Simulation summary

Al2Se3 [Cc]
functional: r²SCANh
net spin moment: 0.00 μ_B/atom